## potassium pentachloronitrosylruthenate (K2RuONCl5) (space group Pnma, No. 62)
r2SCAN results
average Bader charge of K: 0.88 e
average Bader charge of Ru: 1.38 e
average Bader charge of O: -0.35 e
average Bader charge of N: 0.22 e
average Bader charge of Cl: -0.60 e

## ScIrAl2 (space group Cmcm)
r2SCAN results
average Bader charge of Sc: 1.62 e
average Bader charge of Ir: -4.27 e
average Bader charge of Al: 1.33 e

## SnGa3Cu4La2 (space group P-4m2, No. 115)
r2SCAN results
average Bader charge of La: 1.53 e
average Bader charge of Cu: -0.51 e
average Bader charge of Ga: -0.27 e
average Bader charge of Sn: -0.20 e

## ordered Ca2Mg0.5Zn0.5 (space group P4/mmm, No. 123)
r2SCAN results
average Bader charge of Ca: 1.09 e
average Bader charge of Mg: -2.21 e
average Bader charge of Zn: -2.14 e

## Mg6Ir2Pt (space group P-3m1)
r2SCAN results
average Bader charge of Mg: 1.54 e
average Bader charge of Ir: -3.57 e
average Bader charge of Pt: -2.11 e

## Pd2LaP (space group Cmcm, No. 63)
r2SCAN results
average Bader charge of La: 1.63 e
average Bader charge of Pd: -0.53 e
average Bader charge of P: -0.58 e

## NaCaSb (space group P-62m)
r2SCAN+rVV10 results
average Bader charge of Na: 0.77 e
average Bader charge of Ca: 1.41 e
average Bader charge of Sb: -2.18 e

## minrecordite CaZnC2O6
r2SCAN results
average Bader charge of Ca: 1.67 e
average Bader charge of Zn: 1.46 e
average Bader charge of C: 2.37 e
average Bader charge of O: -1.31 e

## GaNi2Ho6 (space group Immm, No. 71)
r2SCAN results
average Bader charge of Ho: 0.96 e
average Bader charge of Ni: -1.83 e
average Bader charge of Ga: -2.09 e

## Ba2Ge2Bi (space group P4/mbm, No. 127)
r2SCAN+rVV10 results
average Bader charge of Ba: 1.20 e
average Bader charge of Ge: -0.93 e
average Bader charge of Bi: -0.55 e

## Pt2RhYGe2 (space group P-3m1, No. 164)
r2SCAN results
average Bader charge of Y: 1.87 e
average Bader charge of Rh: -0.19 e
average Bader charge of Pt: -1.23 e
average Bader charge of Ge: 0.39 e

## Zn2Rh4MnGe (space group P4/mmm, No. 123)
r2SCAN results
average Bader charge of Mn: 0.88 e
average Bader charge of Rh: -0.57 e
average Bader charge of Zn: 0.47 e
average Bader charge of Ge: 0.46 e

## MoVLiO6 (space group Cm, No. 8)
r2SCAN results
average Bader charge of Li: 0.93 e
average Bader charge of V: 2.29 e
average Bader charge of Mo: 2.82 e
average Bader charge of O: -1.01 e

## TiNbB3 (space group Cmcm)
r2SCAN results
average Bader charge of Ti: 1.54 e
average Bader charge of Nb: 1.05 e
average Bader charge of B: -0.86 e

## VTiSrO5 (space group C2/c, No. 15)
r2SCAN+U results
average Bader charge of Sr: 1.65 e
average Bader charge of Ti: 2.41 e
average Bader charge of V: 2.11 e
average Bader charge of O: -1.23 e

## Zn3Au4AgLa2 (space group P-4m2, No. 115)
r2SCAN results
average Bader charge of La: 1.68 e
average Bader charge of Ag: -0.17 e
average Bader charge of Au: -0.97 e
average Bader charge of Zn: 0.23 e